First-principles data

Pb2SnSeTe2 in P-3m1, (10-10) surface, 7.8 Å film by DFT (PBE) => γ_surf 0.28 J m-2
PtSeTe in P3m1, #156, (11-20) slab, slab thickness = 9.8 Å by rev-vdW-DF2 => density of states N(E) averaged over approximately E_F ± 0.2 eV 0.292 states/eV per atom
alpha-SnO, two-dimensional (2D) nanosheet, 2 monolayers by PBE+D3(BJ) => mean NN distance 2.248 Å, out-of-plane distance between the outermost atoms 7.158 Å, average layer-to-layer distance 4.811 Å
Si2CGe in R3m, #160, (11-20) slab, slab thickness = 3.4 Å by DFT-LDA => VBM depth below vacuum 4.93 eV
InGa3TeSeS2 in P3m1, #156 by PBE+D3(BJ) => unit-cell edge length a 3.838 Å, length of lattice vector c 15.89 Å, density ρ 4.871 g/cm^3, mean NN distance 2.509 Å, average distance between In and its 4 nearest neighbours 2.549 Å, average distance between Ga and its 4 nearest neighbours 2.508 Å
MoSi2-type FeAl2 in I4/mmm, #139 by MACE-MPA-0 (machine-learned potential) => formation energy per atom -0.35 eV atom⁻¹; vs experiment: FeAl2 (P-1): formation enthalpy -81.59 kJ/mol (298 K)
fcc Ag by revPBE+D3(BJ) => mean Fermi velocity ⟨v_F⟩ 14.38 10⁵ m/s
ScIr3, film, in (111) orientation,, with a thickness of about 9 Å by DFT (PBEsol) => unit-cell edge length a 5.509 Å, mean NN distance 2.710 Å, out-of-plane distance between the outermost atoms 6.890 Å
ordered Ga0.5Al0.5P in R3m, #160, (11-20) slab, slab thickness = 3.9 Å by DFT (PBEsol) => mean NN distance 2.286 Å, height difference between the highest and lowest nuclei in the film 2.348 Å, shortest interatomic distance 2.279 Å
ordered TaAs0.5P0.5 in Imm2, #44, (010) slab, slab thickness = 8.6 Å by DFT (PBEsol) (remark: doubtful: it includes the strain energy of another functional's geometry) => γ_surf 2.88 J m-2
Pb2Bi2Te5 in Cm, (010) surface, 6.3 Å film by DFT (PBEsol) => theoretical min. direct gap 1.110 eV
CaAl2Si2 in P-3m1, #164, (11-20) slab, slab thickness = 8.3 Å by DFT (PBEsol) => γ_surf 0.99 J m-2
ordered Sn0.375Si0.125Ge0.5 in P-43m, #215, Si(Sn)⁰ defect, supercell size: 32 atoms by DFT (PBE) => mean outward NN displacement Δr around the defect -0.182 Å, largest host-atom relaxation distance 0.182 Å
InGa3Al2N6 in Cm, #8, V(N)⁰ defect (site 5 of 6), 36-site supercell, all Δμ = 0 relative to the elemental phases by DFT-LDA => E_f 3.92 eV
BaPd2As2 in P2/m, neutral Ba vacancy, 30-atom cell by r2SCAN meta-GGA => density of states N(E) averaged over approximately E_F ± 0.4 eV 0.454 states/eV per atom
PtCuSn2 in Pnnm, #58, (010) slab, slab thickness = 7.0 Å by DFT (PBE) => WF 4.10 eV
ordered Al1.5Ga0.5O3 in R3, #146, Pb(Al) defect (site 2 of 3), site fraction 1/12 by PET-OMat-S (machine-learned potential) => substitution energy E_sub 8.03 eV
Cu6AlSn in Pmm2, #25 by r²SCAN+rVV10 (remark: doubtful: it includes the strain energy of another functional's geometry) => formation energy per atom -0.07 eV atom⁻¹
rock-salt AlN, (001) slab, slab thickness = 10.1 Å by PBE0@PBE => VBM depth below vacuum 6.00 eV; vs experiment: AlN (P63mc): ionisation energy 9.5 eV (air-exposed epitaxial film, unchanged after sputter and anneal, synchrotron ARUPS)
CrSBr in Pmmn, #59, two-dimensional (2D) nanosheet, thickness 1 layer by rev-vdW-DF2 => largest on-site spin moment 2.884 μ_B
SnP3 in R-3m, #166 by DFT (PBEsol) => unit-cell edge length a 7.384 Å, length of lattice vector c 10.27 Å, density ρ 4.348 g/cm^3, mean NN distance 2.340 Å, shortest interatomic distance 2.234 Å; vs experiment: a = 7.366 Å (XRD), density 4.1 g/cm³ (273 K)
1T-NbSe2, two-dimensional (2D) nanosheet, 2 monolayers by PBE+D3(BJ) => density of states N(E) averaged over approximately E_F ± 0.2 eV 0.566 states/eV per atom
NaLaO2 in R-3m, #166, Zn(Na) defect, site fraction 1/7 by DFT (PBEsol) (remark: doubtful: the result may have an error that comes from the set-up or the analysis) => ⟨d⟩ from the doped site to its 6 NNs 2.645 Å
ScGaIn2O6 in R3, #146 by MACE-MPA-0 (machine-learned potential) => Hill shear modulus 70.48 GPa, polycrystalline Young's modulus (Hill) 184.9 GPa, max. Γ phonon freq. (computed cell) 612.4 1/cm, ΔH_mix relative to ScInO3 (R3c) and GaInO3 (R3c) 8.343 meV per atom
rock-salt BaS by HSE06 hybrid DFT => theoretical min. direct gap 3.145 eV; vs experiment: smallest direct gap 3.94 eV (NaCl structure, 2 K, at X)
WMoSi4 in C2/m, (100) surface, 12.2 Å film by RPBE (remark: doubtful: it includes the strain energy of another functional's geometry) => γ_surf 2.24 J m-2
ZnSiN2 in P3m1, #156, (11-20) slab, slab thickness = 6.1 Å by HSE06@PBE => theoretical min. direct gap 2.738 eV
CuAu-type In0.5Ga0.5P by GFN1-xTB (tight binding) => V/N 24.1 Å³/atom
NbW3Se8 in Pmm2, #25, V(Se)⁰ defect (site 1 of 4), supercell size: 24 atoms by r²SCAN+D3(BJ) => mean outward NN displacement Δr around the defect -0.191 Å, largest host-atom relaxation distance 0.257 Å
Ta8Si7C in Fm-3m by PET-OMat-S (machine-learned potential) => V/N 16.5 Å³/atom
ordered Cd0.5Zn0.5S in P3m1, #156, (11-20) slab, slab thickness = 6.0 Å by AM05 => CBM depth below vacuum 3.63 eV
Ga3Sc2AlP6 in P31m by DFT (PBEsol) => formation energy per atom -0.53 eV atom⁻¹